Simulation summary

Pd5FeV2 (I4/mmm), at the lattice parameters of Co2FePd5 / PBEsol / net magnetic moment 0.5 μB per atom
barium iron tantalate (Fm-3m) / LDA (remark: not the ground state) / net magnetic moment 0.5 μB per atom
AlFeVMo (P4mm), at the lattice parameters of MoMnFeAl / PBEsol / net magnetic moment 0.4 μB per atom
Sc5GdTeO12 (P1) / HSE06 / net magnetic moment 0.4 μB per atom